Calculated properties

r²SCAN gives AuNa<sub>3</sub>O<sub>2</sub> (Ibam, orthorhombic) a formation energy per atom of -1.20 eV atom⁻¹.
r²SCAN gives HSr<sub>5</sub>Tl<sub>3</sub> (I4/mcm, tetragonal) a formation energy per atom of -0.46 eV atom⁻¹.
r²SCAN predicts that Mn6Fe4Ge5Si (Cm) has a formation energy per atom of -0.10 eV atom⁻¹.
r²SCAN predicts that InRh<sub>2</sub>Sn<sub>3</sub> (Fmm2, orthorhombic) has a formation energy per atom of -0.38 eV atom⁻¹.
r²SCAN predicts that AlGd (Pbcm, orthorhombic) has a formation energy per atom of -0.45 eV atom⁻¹.
r²SCAN predicts that Ge<sub>2</sub>Li<sub>2</sub>Mg<sub>3</sub>Se<sub>8</sub> (P2<sub>1</sub>, monoclinic) has a formation energy per atom of -0.99 eV atom⁻¹.
HSE06 gives O<sub>22</sub>Ta<sub>7</sub>Y<sub>3</sub> (P312, trigonal) a formation energy per atom of -3.18 eV atom⁻¹.
r2SCAN+rVV10 predicts that Ge<sub>2</sub>HoNaTe<sub>4</sub> (Pbam, orthorhombic) has a formation energy per atom of -0.78 eV atom⁻¹.
r²SCAN gives Sr7GdAg8SiO4(AsO4)7 (Cm) a formation energy per atom of -1.92 eV atom⁻¹.
r2SCAN+rVV10 gives ClGaS<sub>4</sub>Zn<sub>3</sub> (I-4, tetragonal) a formation energy per atom of -1.00 eV atom⁻¹.
HSE06+D3 predicts that HgCd3Cl4F4 (P-3m1) has a formation energy per atom of -1.67 eV atom⁻¹.
r²SCAN gives CaN<sub>4</sub>Y<sub>4</sub> (R3m, rhombohedral) a formation energy per atom of -1.66 eV atom⁻¹.
r2SCAN+rVV10 predicts that AcClF<sub>5</sub>IPb<sub>2</sub> (C2, monoclinic) has a formation energy per atom of -2.94 eV atom⁻¹.
r2SCAN+U predicts that cubic O<sub>8</sub>Ti<sub>3</sub>Zn<sub>2</sub> has a formation energy per atom of -2.83 eV atom⁻¹.
r2SCAN+U predicts that MoNi<sub>2</sub>O<sub>6</sub> (Pbcn, orthorhombic) has a formation energy per atom of -1.30 eV atom⁻¹.
r2SCAN+rVV10 predicts that Na<sub>2</sub>Pb<sub>2</sub>Se<sub>2</sub>Te (R-3m, rhombohedral) has a formation energy per atom of -0.85 eV atom⁻¹.